First-principles data

Y5Zn2In in I4/mcm by r²SCAN => quadrupole coupling size (In) 62.6 MHz, highest NQR line (In) 10.4 MHz